Simulation summary

crystal; case; method; remark; result
monoclinic ZrO2(-111), hydroxylated (4.5 bridging OH per nm²); "reaction C5H7O2* + H2O → Hacac + OH* at a full inhibitor layer of acetylacetone (enol) (bound by Hacac + OH* → C5H7O2* + H2O; 3.0 per nm²), 1.33 nm² cell, gas at 10 Pa"; transition-state theory on ωB97M-V//r2SCAN+rVV10; "r2SCAN+rVV10 missed its lab check on layers' densities and losses; an upper limit"; "Arrhenius activation energy at 250 °C, relative to the adsorbed state 1.57 eV; log10[k(250 °C)/s⁻¹] for the adsorbed precursor state reacting -2.7; lg of the reactive collision probability at the surface at 250 °C -12.4"
(0001) face of ruthenium with 25% of its hcp hollows filled by oxygen in a 2×2 superstructure; Si atom (bonded to 3 C and Cl) of intact adsorbed SiMe3Cl, coverage 0.99 per nm²; PBEsol ΔSCF on r2SCAN+rVV10 geometries; "its lab check passed, but had no case like this; at best metastable, as a reacted form is lower"; Si 2p3/2 BE (vs. E_F, one-point calibration to experiment) 101.08 eV